Simulation summary

r2SCAN predicts that C on P's site at the Ga core of the 30° Shockley partial in GaP [F-43m] (Burgers vector 1/6⟨112⟩, line along ⟨110⟩, glide plane (111), core structure: glide set, with its core atoms paired along the line, one defect per 15.4 Å of line) (remark: this method missed its lab check in Si; includes the potential of a charged line, which depends on the cell) has a binding energy to the dislocation in charge state -1 (positive = attractive) of 0.09 eV.

LAK on r2SCAN geometries predicts that an O atom (bonded to 2 Ga and 1 Zn; 2.64 Å from the defect) at an O vacancy holding one H (charge +1; as H on metal; the missing O was bonded to 1 Ga and 3 Zn; nearest metals Ga at 1.8 Å, Zn at 2.1 Å, Zn at 2.4 Å, Zn at 2.5 Å and In at 3.2 Å) in amorphous In-Ga-Zn-O (In:Ga:Zn = 3:2:1) (remark: such values missed their lab check; a learned potential made the glass) has a ¹⁷O quadrupole coupling constant (C_Q) of 4.87 MHz.